DFT results

With rigid-ion Morse (force field), we obtain for ordered Ba0.75Sr0.25O [Cmmm] a volume per atom of 20 Å³/atom.
Calculations on HfMnRuRh [F-43m] with PBEsol+SOC yield a near-Fermi-level density of states (DOS, window half-width ≈ 0.2 eV) of 0.726 states/eV per atom, a maximum local spin moment of 3.579 μ_B and a maximum absolute site-resolved orbital moment m_orb of 0.031 μ_B.